First-principles data

Calculations on KRh2O4 (space group Pmmn) with r2SCAN (remark: the magnetic order is undecided) yield a net moment of 0.0 μB per atom.
Calculations on As3Ni4P2 (space group P-6m2) with r2SCAN yield a density of 6.71 g/cm³, an energy above competing phases of 102 meV/atom, a cohesive energy of 4.07 eV/atom and a states at Fermi level of 0.44 per eV per atom.
Calculations on Cs2PbW3O12 (space group P4332) with r2SCAN yield a net moment of 0.0 μB per atom.
With r2SCAN, we obtain for IrRuY2 (space group P4/mmm) an energy of formation of -0.6 eV per atom.
With r2SCAN, we obtain for a (001) slab of NiPdSi2 (space group P21/m) (spin polarisation off) a work function of 4.6 eV.
Calculations on BiN2Y3 (space group I4/mmm) with HSE06 yield a theoretical band gap of 0.0 eV.
Calculations on CdKP (space group P63/mmc) with r2SCAN yield a density of 3.64 g/cm³, an energy above competing phases of -91 meV/atom and a cohesive energy of 2.25 eV/atom.
Calculations on a neutral v_Al center in 211 MAX phase vanadium aluminum carbide with r2SCAN yield a change of the net moment by a vacancy of 0.00 μB.
Calculations on a (120) slab of ordered In0.5Ga0.5As (space group Pna21) with r²SCAN+rVV10 yield an ionization potential of 5.1 eV.
Calculations on AuWSbO6 (space group P42/mnm) with r²SCAN+U yield a net moment of 0.0 μB per atom.
With HSE06, we obtain for F7GaZr (space group P21/c) a theoretical band gap of 8.2 eV.
Calculations on In3LuO6 (space group P1) with r2SCAN yield a shear modulus of 64 GPa and a Young's modulus of 169 GPa.
With r²SCAN+rVV10, we obtain for Pd29Se4 (space group P-42m) a mean surface energy of the equilibrium shape of 1.10 J/m², a share of the equilibrium shape on its main form of face of 46 %, a flatness of the equilibrium shape of 2.42, an elongation of the equilibrium shape of 1, a sphericity of the equilibrium shape of 0.82 and a formation energy of a 5 nm particle of 0.095 eV per atom.
Calculations on BeCN2 (space group Pnma) with r2SCAN yield a volume of 9 Å³ per atom.
With PBEsol, we obtain for Ca2LiSi3 (space group P6/mmm) a net moment of 0.0 μB per atom.
With band alignment in G0W0 (on r²SCAN's bands), we obtain for the (0001) surface of LuAlS3 (space group P-3m1) an ionisation energy by G0W0 at the most stable face of 6.03 eV and an electron affinity by G0W0 of 3.15 eV.
Calculations on a (112) slab of MoO8Pb2W (space group I-4) with r²SCAN+rVV10 yield a surface energy of 0.5 J/m².
With r2SCAN, we obtain for Co6CsGe8 (space group P6/mmm) an energy of formation of 0.0 eV per atom.
Calculations on GaAlAs2 (space group Pmc21) with r2SCAN yield a volume of 23 Å³ per atom.
With r2SCAN, we obtain for the (110) surface of Cs3Zn3BiP2 (space group Cmcm) an ionization potential of 3.2 eV.
Calculations on Ba3Ir4Mg4 (space group I4/mmm) with r²SCAN+rVV10 yield a shear modulus of 29 GPa and a Young's modulus of 74 GPa.
With HSE06 with spin-orbit coupling where it matters, over all directions, we obtain for AlCaNdO4 (space group P4/nmm) (remark: without spin-orbit coupling) a mean electron mass of 0.73 electron masses.
Calculations on the (101) surface of LaCoAl (space group C2/m) (no spin) with r2SCAN yield a surface energy of 1.0 J/m².
Calculations on a (0001) slab of Li2N8Ti7 (space group P-3m1) with r2SCAN yield a surface energy of 0.2 J/m².